Computed values

crystal	space group	system	theory	remark	substitution energy [eV]
Ca2Ag	I4/mmm	Mg substituting for Ag, 1 in 9	DFT-r2SCAN	-	0.63
Mg4Ir2GeSi	P-6m2	As substituting for Ge, 1 in 4	DFT-PBEsol	-	0.05
Rh₂Si	Pnma, no. 62	tin at the silicon position (SnSi), substitution level 1/8	DFT-HSE06	-	1.73
Mg₃Pd₄In₂	P-3m1, no. 164	tin at the indium position (SnIn), substitution level 1/8	DFT-HSE06	-	-0.05
KTlTe5	Cm	Si substituting for Tl, 1 in 4	DFT-PBEsol	-	1.34
2H-tantalum disulfide	-	silicon at the sulfur position (SiS), substitution level 1/16	vdW-DF2	doubtful: it includes the strain energy of another functional's geometry	3.77
MgAu₆	P4/mmm, no. 123	silver at the gold position (AgAu) (8-fold site), substitution level 1/24	r2SCAN+SOC	doubtful: it includes the strain energy of another functional's geometry	0.03
Sc₂AsTe	R-3m, no. 166	bromine at the tellurium position (BrTe), substitution level 1/7	rev-vdW-DF2	doubtful: it includes the strain energy of another functional's geometry	-0.11
Co₃Cu₂Al₈	Cmmm, no. 65	rhodium at the cobalt position (RhCo) (8-fold site), substitution level 1/6	PET-OMat-S (machine-learned potential)	-	-0.99
stannite-type Cu₂HgSnTe₄	-	palladium at the copper position (PdCu), substitution level 1/8	DFT-PBEsol	-	0.03
ordered Sc₀.₂₅In₀.₂₅Ga₀.₅N	C2/m, no. 12	cadmium at the gallium position (CdGa), substitution level 1/8	r2SCAN+rVV10	-	2.76
Sr₃Mg₂In₉	C2/m, no. 12	silver at the indium position (AgIn) (8-fold site), substitution level 1/18	SG4	-	-0.11
MoCr₄Pt	F-43m, no. 216	tungsten at the chromium position (WCr), substitution level 1/16	DFT-HSE06	doubtful: the cell isn't fully relaxed	-0.70
In₇AsSb₆	I-4m2, no. 119	mercury at the indium position (HgIn) (site 2 of 4), substitution level 1/14	PET-OMat-S+D3(BJ) (machine-learned potential)	-	0.66
ordered Sr₀.₅Ca₀.₅RhGe	P4mm, no. 99	scandium at the calcium position (ScCa), substitution level 1/4	DFT-r2SCAN	-	-0.11
M'-yttrium tantalate	P2/c, no. 13	niobium at the yttrium position (NbY), substitution level 1/4	r2SCAN+rVV10	-	5.39
Y₅Te	P4/mmm, no. 123	bromine at the tellurium position (BrTe), substitution level 1/4	PET-OMAD-S (machine-learned potential)	-	0.28
HfSn3O8	Cm	Nb substituting for Sn (site 1 of 3), 1 in 9	DFT-r2SCAN	doubtful: a missing or small moment may come from starting with too little spin, or none	-2.01
stannite-type Cu₂HgGeS₄	-	manganese at the copper position (MnCu), substitution level 1/8	AM05	doubtful: it includes the strain energy of another functional's geometry	0.60
full-Heusler HfNi₂Sn	-	niobium at the hafnium position (NbHf), substitution level 1/8	DFT (LDA)	doubtful: it includes the strain energy of another functional's geometry	1.19
Sn₂Ge₅Si₅	P-4m2, no. 115	antimony at the tin position (SbSn), substitution level 1/4	DFT-r2SCAN	-	0.78
Zr₆CoIn₂	P-62m, no. 189	tantalum at the zirconium position (TaZr) (13-fold site), substitution level 1/18	PET-OMAD-S (machine-learned potential)	-	0.83
Rb₂NiAs₂	C2/c, no. 15	gold at the nickel position (AuNi), substitution level 1/6	MACE-MPA-0 (machine-learned potential)	-	0.37
BaAuGe	P2₁3, no. 198	arsenic at the germanium position (AsGe), substitution level 1/8	SevenNet-l3i5 (machine-learned potential)	-	-0.59
Ti2InS	R-3m	Zr substituting for Ti, 1 in 14	DFT-HSE06	-	-0.33
Mg₂Ni₃In₃	P6₃/mcm, no. 193	cadmium at the indium position (CdIn), substitution level 1/12	PET-OMat-S (machine-learned potential)	-	0.33
ordered AlAs₀.₈Sb₀.₂	Cm, no. 8	tellurium at the arsenic position (TeAs) (site 2 of 4), substitution level 1/20	DFT (LDA)	doubtful: it includes the strain energy of another functional's geometry	0.99
Hf₃VZn₈	Cm, no. 8	gallium at the zinc position (Ga_Zn) (site 2 of 4), substitution level 1/24	DFT-HSE06	-	-0.39
Cu₉GaAl₂	P4/mmm, no. 123	silicon at the aluminum position (SiAl), substitution level 1/8	optPBE-vdW	doubtful: it includes the strain energy of another functional's geometry	0.82
CoPtNi2Al4	P4mm	Ir substituting for Co, 1 in 4	DFT (LDA)	doubtful: it includes the strain energy of another functional's geometry	-0.64
Ba5Al5Sn	P-6m2	Bi substituting for Sn, 1 in 4	r2SCAN+SOC	doubtful: it includes the strain energy of another functional's geometry	-0.85
Zr5CoPb3	P63/mcm	Cu substituting for Co, 1 in 4	PET-OMat-S (machine-learned potential)	-	0.00